Computed values

We ran GLLB-SC on Ge2SSe in P21/m (+1.5% uniaxial strain along [010]) and found that its CBM effective mass is 0.27 m_e.
When As1 Cd1 F1 Sr1 in #129 is calculated with PBEsol (remark: doubtful), the harmonic mean of the directional hole effective masses is 0.297 m_e.
When ordered Sn1.5Ge1.5N4 in #166 is calculated with SevenNet-0 (machine-learned potential), the cell volume per atom is 12 Å^3/atom.
We ran GFN1-xTB (tight binding) on Mo2 Re1 S8 Ti1 in #44 (remark: doubtful: it relaxed to a cell whose proportions differ from the given one's by over 8%) and found that its cell volume per atom is 17 Å^3/atom.
When Cs2CdTe2O6 in R-3m is calculated with SevenNet-0+D3(BJ) (machine-learned potential), the wavenumber of the lowest-lying optical phonon at the Brillouin zone centre (negative if imaginary) is 47.05 1/cm.
We ran MACE-MPA-0+D3(BJ) (machine-learned potential) on Ga2AlBN4 in Pmm2 and found that its enthalpy of formation is -0.4 eV/atom.
When As2 I2 Sc1 Ta1 in #6 (at 1 GPa) is calculated with HSEsol, the calculated lowest direct bandgap is 1.344 eV.
We ran r²SCAN+rVV10 on Hf1 Si1 Ta1 Zr1 in #6 and found that its D(E) averaged from about 0.2 eV below to about 0.2 eV above E_F is 0.842 states/eV per atom.